Simulation summary

compound, space group, system, method, conduction band minimum below the vacuum level [eV]
orthorhombic dicadmium stannate(010) surface, "Pbam, #55", 14.9 Å film, GGA-PBE, 5.32